First-principles data

Within r2SCAN+SOC, In substituting for W (11-fold site) in WAl4 (Cm) (1 in 9) is found to have a density of states within about 0.4 eV of the Fermi level of 0.251 states/eV per atom.